When the gas-phase protolysis Pt(MeCp)(CH3)3 + CH3CH2OH → Pt(CH3CH2O)(MeCp)(CH3)2 + CH4 is calculated with r2SCAN-D4//ωB97X-D3(BJ) (remark: the same calculation in ωB97M-V missed its lab check on activation energies), the H(TS) − H(separated reactants) at 298 K on the singlet (S = 0) surface is 140.6 kJ mol⁻¹.

We ran CCSD(T)//ωB97X-D3(BJ) on the protonolysis reaction BCl3(g) + CH3C(O)OH(g) → BCl2OC(CH3)(O)(g) + HCl(g) (remark: the same calculation in ωB97M-V missed its lab check on activation energies) and found that its H(TS) − H(separated reactants) at 298 K on the singlet (S = 0) surface is -14.0 kJ mol⁻¹.

We ran ωB97M-V//ωB97X-D3(BJ) on the gas-phase reaction of Mo(CO)5 with H2S giving the oxidative-addition product MoH(SH)(CO)5 (remark: this method missed its lab check on activation energies) and found that its H(TS) − H(separated reactants) at 298 K on the singlet (S = 0) surface is -4.5 kJ mol⁻¹.

We ran PBE0-D3(BJ)//ωB97X-D3(BJ) on ReF6 + SiCl4 → ReClF5 + SiCl3F (gas-phase ligand exchange) (remark: not checked against measurements; strong spin-orbit coupling is left out) and found that its ΔH‡(298 K) relative to separated reactants on the doublet surface is 122.3 kJ mol⁻¹.

We ran CCSD(T)//ωB97X-D3(BJ) on the Zn(C2H4)(C2H5) + NH3 abstraction channel of the gas-phase Zn(C2H5)2 + NH2 reaction (remark: the same calculation in ωB97M-V missed its lab check on activation energies; its basis overbinds saddles with such heavy atoms, so the barrier is probably too low) and found that its ΔH‡(298 K) relative to separated reactants on the doublet surface is -20.2 kJ mol⁻¹.

When the gas-phase ligand-exchange reaction Ir(CH2CHCH2)(CO)3 + SiH3N(CH3)2 → Ir(N(CH3)2)(CO)3 + SiH3CH2CHCH2 is calculated with PBE0-D3(BJ)//ωB97X-D3(BJ) (remark: not checked against measurements; a far lower saddle may exist), the H(TS) − H(separated reactants) at 298 K on the singlet (S = 0) surface is 109.1 kJ mol⁻¹.

When the gas-phase abstraction Ru(CH2CHCH2)2(cod) + OH → Ru(cyclo[CH2CH2CHCHCH2CHCHCH])(CH2CHCH2)2 + H2O (cod: 1,5-cyclooctadiene) is calculated with PBE0-D3(BJ)//ωB97X-D3(BJ) (remark: the same calculation in ωB97M-V missed its lab check on activation energies), the ΔH‡(298 K) relative to separated reactants on the doublet surface is -19.5 kJ mol⁻¹.

When the gas-phase protolysis Hf(N(CH3)2)4 + (CH3)2NNH2 → Hf(CH3N(CH3)NH)(N(CH3)2)3 + HN(CH3)2 is calculated with PW6B95-D3(BJ)//ωB97X-D3(BJ) (remark: the same calculation in ωB97M-V missed its lab check on activation energies), the H(TS) − H(separated reactants) at 298 K on the singlet (S = 0) surface is -21.7 kJ mol⁻¹.

When the gas-phase reaction MoCp2 + Si(OH)(NH2)3 → MoH(OSi(NH2)3)Cp2 (second reactant: a molecular model of a silanol on nitride; surface modeled: silicon nitride) is calculated with r2SCAN-D4//ωB97X-D3(BJ) (remark: not checked against measurements), the TS enthalpy relative to isolated reactants (triplet surface, T = 298 K) is 89.0 kJ mol⁻¹.

When the gas-phase protolysis Pt(CH3)3Cp + N2H4 → Pt(NH2NH)(CH3)3 + CpH is calculated with ωB97M-V//ωB97X-D3(BJ) (remark: this method missed its lab check on activation energies; the saddle lies below the separated products), the H(TS) − H(separated reactants) at 298 K on the singlet (S = 0) surface is 93.1 kJ mol⁻¹.

We ran PBE0-D3(BJ)//ωB97X-D3(BJ) on the protonolysis reaction SiH(CH3)3(g) + CH3CH2OH(g) → Si(CH3)3(OCH2CH3)(g) + H2(g) (remark: the same calculation in ωB97M-V missed its lab check on activation energies) and found that its H(TS) − H(separated reactants) at 298 K on the singlet (S = 0) surface is 132.3 kJ mol⁻¹.

When the gas-phase protolysis SiHCl2OH + H2O → SiCl2(OH)2 + H2 is calculated with r2SCAN-D4//ωB97X-D3(BJ) (remark: the same calculation in ωB97M-V missed its lab check on activation energies), the H(TS) − H(separated reactants) at 298 K on the singlet (S = 0) surface is 114.3 kJ mol⁻¹.

We ran PW6B95-D3(BJ)//ωB97X-D3(BJ) on the protolysis reaction MoI4(g) + (CH3)2NNH2(g) → Mo(CH3N(CH3)NH)I3(g) + HI(g) (remark: the same calculation in ωB97M-V missed its lab check on activation energies) and found that its TS enthalpy relative to isolated reactants (triplet surface, T = 298 K) is 5.6 kJ mol⁻¹.

When the gas-phase reaction Mo(MeCp)(CO)(NO) + Si(OH)(CH3)(OSiH3)2 → MoH(OSi(CH3)(OSiH3)2)(MeCp)(CO)(NO) (second reactant: a molecular model of a silanol beside a methyl; surface modeled: a low-k organosilicate) is calculated with r2SCAN-D4//ωB97X-D3(BJ) (remark: not checked against measurements), the H(TS) − H(separated reactants) at 298 K on the singlet (S = 0) surface is -58.6 kJ mol⁻¹.

We ran PBE0-D3(BJ)//ωB97X-D3(BJ) on TiH3F + SiH4 → TiH4 + SiH3F (gas-phase ligand exchange) (remark: not checked against measurements; the saddle lies below the separated products) and found that its H(TS) − H(separated reactants) at 298 K on the singlet (S = 0) surface is 89.4 kJ mol⁻¹.

When the gas-phase formation of RuO(SiHCl2)F3 and HF from RuOF4 and SiH2Cl2 by silylation is calculated with PW6B95-D3(BJ)//ωB97X-D3(BJ) (remark: not checked against measurements), the H(TS) − H(separated reactants) at 298 K on the singlet (S = 0) surface is 124.1 kJ mol⁻¹.

We ran PW6B95-D3(BJ)//ωB97X-D3(BJ) on the homogeneous gas-phase ligand exchange Nb(N(CH3)2)5 + SiH2Cl2 → Nb(N(CH3)2)4Cl + SiH2ClN(CH3)2 (remark: not checked against measurements) and found that its H(TS) − H(separated reactants) at 298 K on the singlet (S = 0) surface is 8.3 kJ mol⁻¹.

We ran PBE0-D3(BJ)//ωB97X-D3(BJ) on the protonolysis reaction SiF4(g) + CH3SH(g) → SiF3SCH3(g) + HF(g) (remark: the same calculation in ωB97M-V missed its lab check on activation energies) and found that its H(TS) − H(separated reactants) at 298 K on the singlet (S = 0) surface is 134.7 kJ mol⁻¹.

When the gas-phase abstraction by CH3 from the iridium dicarbonyl Ir(EtCp)(CO)2, yielding Ir(cyclo[C(CHCH3)CHCHCHCH])(CO)2 and CH4 is calculated with PBE0-D3(BJ)//ωB97X-D3(BJ) (remark: the same calculation in ωB97M-V missed its lab check on activation energies), the ΔH‡(298 K) relative to separated reactants on the doublet surface is 20.3 kJ mol⁻¹.

When the gas-phase reaction HfCp2Cl2 + cyclo[NHSiH2NHSiH2] → Hf(NHSiH2NHSiH2(cyclo[CHCHCHCHCH]))CpCl2 (second reactant: a molecular model of a silazane ring of two Si; surface modeled: silicon nitride) is calculated with PW6B95-D3(BJ)//ωB97X-D3(BJ) (remark: not checked against measurements; another of the model's groups binds in the highest saddle, which may lie too low; a structure keeps a stray imaginary mode; part of the path wasn't followed, so the barrier may be higher), the H(TS) − H(separated reactants) at 298 K on the singlet (S = 0) surface is 64.0 kJ mol⁻¹.

When the gas-phase protolysis NbCl2F3 + HCl → NbCl3F2 + HF is calculated with ωB97M-V//ωB97X-D3(BJ) (remark: this method missed its lab check on activation energies; the saddle lies below the separated products), the H(TS) − H(separated reactants) at 298 K on the singlet (S = 0) surface is 25.6 kJ mol⁻¹.

We ran ωB97M-V//ωB97X-D3(BJ) on the gas-phase formation of Ga(SiCl3)(CH3)2 and SiCl3CH3 from Ga(CH3)3 and Si2Cl6 by silylation (remark: not checked against measurements) and found that its H(TS) − H(separated reactants) at 298 K on the singlet (S = 0) surface is 103.4 kJ mol⁻¹.

When the protonolysis reaction SiBr3OCH3(g) + CH3OH(g) → SiBr2(OCH3)2(g) + HBr(g) is calculated with PBE0-D3(BJ)//ωB97X-D3(BJ) (remark: the same calculation in ωB97M-V missed its lab check on activation energies), the H(TS) − H(separated reactants) at 298 K on the singlet (S = 0) surface is 47.9 kJ mol⁻¹.

When the gas-phase reaction of RhH(PF3)3 with Si2H6 giving the oxidative-addition product RhH(SiH3)2(PF3)3 is calculated with r2SCAN-D4//ωB97X-D3(BJ) (remark: the same calculation in ωB97M-V missed its lab check on activation energies), the H(TS) − H(separated reactants) at 298 K on the singlet (S = 0) surface is -6.8 kJ mol⁻¹.